Computed values

Crystal & Symmetry & System & Theory & Remark & me* [m₀] \\
\hline
NaCdPO4 & I-4 & - & DFT (r2SCAN) & - & 0.53 \\
Cs2KInBr2Cl2 & P2/m & - & DFT (LDA) & - & 0.61 \\
Ba3S2Se & P-3m1 & - & DFT (r2SCAN) & - & 0.44 \\
BaAu2SiTe4 & I222 & - & DFT (r2SCAN) & - & 0.37 \\
RbLi2Bi & Pmmn & - & DFT-PBEsol & doubtful: the gap is so narrow that the bands may be inverted & 0.10 \\
ScIn2N3 & Imm2 & - & DFT (r2SCAN) & - & 0.26 \\
CdZn2S3 & I-4m2 & - & SCAN & - & 0.18 \\
HfZr3S3Se5 & P3m1 & - & HLE17 & - & 0.71 \\
Mg2LaBiO6 & R-3 & - & HISS & - & 0.58 \\
GaNbF6 & Fm-3m & - & DFT-PBEsol & doubtful & 5.79 \\
NiO2F2 & P-1 & - & rVV10 & doubtful & 2.83 \\
Cs3Rb3Au2Br4 & C2/m & - & TASK & doubtful & 1.26 \\
Na4SeS & Pmmn & 2/2 superlattice & r2SCAN+D3(BJ) & - & 0.28 \\
Ga6PAs5 & C222 & - & DFT-PBEsol & - & 0.04 \\
B4PAs2Sb & Pmm2 & - & DFT (LDA) & - & 0.32 \\
GaAl2As2P & Cm & - & mTASK & doubtful & 0.33 \\
CaPb2SnTe4 & P4/mmm & - & hybrid DFT (HSE06) & - & 0.14 \\
InGa4P5 & I-4m2 & - & DFT (r2SCAN) & - & 0.27 \\
Cu2HgBrCl2I & P1 & - & DFT (r2SCAN) & - & 0.27 \\
Na2HfF6 & P-31m & - & DFT (r2SCAN) & - & 0.58 \\
InGa5P5As & P3m1 & - & TM & - & 0.19 \\
AlB2P2As & I-4m2 & - & DFT (r2SCAN) & doubtful & 0.35 \\
CdY2SiO6 & R-3 & - & EV93 & - & 0.50 \\
K2PBr5 & I4mm & - & DFT (r2SCAN) & - & 0.58 \\